{"formula": "trigonal Ti3Se4Te2", "sg": "P-3m1, no. 164", "case": "same cell size and shape as Sn3Se4Te2", "xc": "DFT (PBE)", "theoretical band gap [eV]": 0.00}
{"formula": "mu-Ta7Fe6", "case": "+1.6% biaxial strain parallel to (0001), zero out-of-plane strain", "xc": "DFT (PBEsol)", "density of states within about 0.4 eV of the Fermi level [states/eV per atom]": 1.102, "spin polarisation near the Fermi level [%]": -12.72, "largest spin moment on one atom [μB]": 1.232, "mean in-plane stress, positive in tension [GPa]": 8.485}